First-principles data

With PBE, we obtain for ordered Sn0.25Ge0.25Si0.5O2 (P1, triclinic) (remark: doubtful) a hole effective mass mh* harmonically averaged over directions of 2.400 mₑ. With PBE, we obtain for a (100) slab of zirconium(IV) oxide (ZrO2) (Pca21, orthorhombic) (thickness t = 5.3 Å) (remark: doubtful: it includes the strain energy of another functional's geometry) a surface energy of 1.03 J m⁻². When ZrO2 (monoclinic, P21/c) is measured, the mean surface energy is 3.4 J/m² (surface enthalpy, anhydrous surface, averaged over facets, calorimetry on nanoparticles). Calculations on ordered Cs0.5K1.5Se3 (Cm, monoclinic) with PBE yield a hole effective mass mh* harmonically averaged over directions of 1.941 mₑ, a Voigt–Reuss–Hill shear modulus of 7.03 GPa, an E_Hill of 17.80 GPa, a highest phonon frequency at q = 0 for the cell used in the calculation of 240.9 1/cm, a ΔE_mix vs. Cmc21 Cs2Se3 and Cmc21 K2Se3 of 4.956 meV atom⁻¹ and an isotropic Poisson ratio (VRH) of 0.266. With PBE, we obtain for the (100) CoAgAl surface (I4mm, tetragonal) (thickness t = 4.4 Å) a workfunction of 4.03 eV.